Within PBE, CaZn3Te4 in Amm2 is found to have a calculated band gap of 1.08 eV.